Simulation summary

r²SCAN run on tetragonal UFe2Si2 [I4/mmm] finished: ratio of the second-greatest to the greatest of the three principal plasma energies = 0.79, share of sunlight that a flat surface absorbs = 46 %, transmittance of daylight through a film 10 nm thick = 26 %, plasmonic quality −ε1/ε2 at 633 nm = 0.00, reflectance at 633 nm = 51 %, contrast of the reflectance between polarisations at 633 nm = 8 points
the RPA on formation and cohesion (on r2SCAN's orbitals) run on orthorhombic Ti2ZnN [Cmcm] finished: cohesive energy by the RPA = 4.82 eV per atom
r²SCAN run on orthorhombic AgInSeS [I212121] finished: bulk modulus = 54 GPa
r²SCAN run on tetragonal Pd5Se4(100) [I4/m] finished: surface energy = 0.4 J/m²